First-principles data

GLLB-SC gives Cd4SSeTe2 [P-42m] an orientationally averaged effective hole mass (harmonic average) of 0.230 m_e.
PBE predicts that KFeTe2 [C2/c] (remark: doubtful: the gap is so narrow that the bands may be inverted) has an orientationally averaged effective hole mass (harmonic average) of 0.794 m_e.
WC predicts that strontium lanthanum gallate [I4mm, tetragonal] ((110)-plane biaxial strain: +1.5%) (remark: doubtful) has an orientationally averaged effective hole mass (harmonic average) of 1.287 m_e.
PBE+D3(BJ) gives ordered W0.75Mo0.25S2 [Pmm2, orthorhombic] an orientationally averaged effective hole mass (harmonic average) of 0.660 m_e.
SCAN predicts that AlGa2PAs2 [Imm2, orthorhombic] has an orientationally averaged effective hole mass (harmonic average) of 0.198 m_e.
r2SCAN gives an atomically thin sheet of magnesium bromide an orientationally averaged effective hole mass (harmonic average) of 1.373 m_e.
LDA predicts that Mo3WS8 [Imm2] (+0.5% uniaxial strain along [100]) has an orientationally averaged effective hole mass (harmonic average) of 0.653 m_e, a strain energy per atom of 0.318 meV/atom and a uniaxial stress σ (positive in tension) of 1.186 GPa.
r²SCAN+rVV10 gives SnSi2O6 [C2] an orientationally averaged effective hole mass (harmonic average) of 2.863 m_e.
r2SCAN predicts that ordered Mg0.25Zn0.75O [P3m1, trigonal] ((0001)-plane biaxial strain: +0.8%) has an orientationally averaged effective hole mass (harmonic average) of 0.762 m_e, a strain energy per atom of 1.060 meV/atom and a mean in-plane stress (negative in compression) of 1.799 GPa.
PBEsol predicts that LiBGeO4 [I-4, tetragonal] ((001)-plane biaxial strain: +2.4%) (remark: doubtful) has an orientationally averaged effective hole mass (harmonic average) of 4.178 m_e.
PBE predicts that barium indium tantalate [P4/mmm, tetragonal] ((110)-plane biaxial strain: -1%) (remark: doubtful) has an orientationally averaged effective hole mass (harmonic average) of 0.639 m_e.
LDA predicts that ordered GeS0.5Se0.5 [Pmn21, orthorhombic] (under biaxial strain of +1.6% in the (010) plane, other dimensions fixed) has an orientationally averaged effective hole mass (harmonic average) of 0.392 m_e.